Simulation summary

When cubic Ca₃ZnO₄ (space group Pm3̄m, #221) is calculated with PET-OMAD-S (machine-learned potential) (remark: doubtful: the cell and its end members may not have kept one structure), the enthalpy of mixing ΔH_mix from the Fm3̄m end members CaO and ZnO is 61.62 meV atom⁻¹.